Formula & Space group & Theory & Mean atomic volume [Å³ per atom] \\
\hline
Sr6SnPbNF & No. 216 & SevenNet-0+D3(BJ) (machine-learned potential) & 28.5 \\